Computed values

PbTi2SnO6 (No. 38), neutral hydrogen interstitial, periodic cell with 30 atoms by DD-r2SCANH → calculated largest Eg near the Fermi energy 1.782 eV, calculated gap between the highest occupied and lowest unoccupied levels 0.759 eV, largest atomic spin magnetic moment 0.506 μ_B
BaCrS2 (No. 129), substitutional cesium on the barium site, on 1 of 8 sublattice sites by r²SCAN → ΔE_sub 2.36 eV
Ag2HgSnS3Te (No. 8) by SevenNet-l3i5+D3(BJ) (machine-learned potential) → bulk elastic modulus 39 GPa
Fe5Pt4Pd (No. 123) by PET-OMat-S (machine-learned potential) → average volume per atom 13.0 Å3/atom
K2NaIrH6 (No. 225), substitutional titanium on the iridium site, on 1 of 4 sublattice sites by r²SCAN (remark: doubtful: the run may have ended in a false, metastable or unconverged electronic or spin state) → ΔE_sub 2.15 eV
Au4Al (001) (No. 87), t_film = 9.5 Å by SCAN+rVV10 → work function φ 4.68 eV
MgCdHg2Se4 (No. 156), neutral lithium interstitial, vs. pure elements, 32 atoms/cell by MACE-MPA-0 (machine-learned potential) → energy of formation -0.89 eV
LaYAuZn (P4mm) by PET-MAD-S 1.6 (machine-learned potential) → elastic modulus C44 24.73 GPa, Poisson's ratio (Voigt–Reuss–Hill average) 0.342, longitudinal acoustic velocity (polycrystalline average) 3.369 km/s, transverse sound velocity vt of the polycrystalline aggregate 1.652 km/s, θD from the mean sound velocity 190.0 K